Calculated properties

## Mg₂Sb₄SiBr₈ (P3m1)
r2SCAN+rVV10 results
density: 4.14 g/cm³
cohesive energy: 3.04 eV/atom

## Sc₂Co₃Si (P6₃/mmc)
r²SCAN results
density: 5.90 g/cm³
energy above competing phases: 14 meV/atom
cohesive energy: 4.98 eV/atom
states at Fermi level: 0.68 per eV per atom

## LaBeB₅ (P4mm)
r2SCAN+rVV10 results
density: 4.36 g/cm³
energy above competing phases: 127 meV/atom
cohesive energy: 6.09 eV/atom
states at Fermi level: 0.15 per eV per atom

## Cs₆RhPd₂₃Te₁₂ (Cm)
r²SCAN results
density: 7.63 g/cm³
energy above competing phases: 37 meV/atom
cohesive energy: 3.60 eV/atom
states at Fermi level: 0.47 per eV per atom